Calculations on MgHg<sub>2</sub>SeTe<sub>2</sub> in P3m1 with HSE06 hybrid DFT yield a V/N of 32.8 Å³/atom.

With r2SCAN-L, we obtain for Cs<sub>3</sub>KTe<sub>2</sub> in P-4m2 a V/N of 55.7 Å³/atom.

Calculations on BaInGa<sub>3</sub> in I-4m2 (+2% biaxial strain in the (001) plane) with GGA-PBEsol yield a V/N of 24.0 Å³/atom.

Calculations on SrMn2P2 in P-3m1 with DFT-LDA (remark: doubtful) yield a V/N of 16.8 Å³/atom.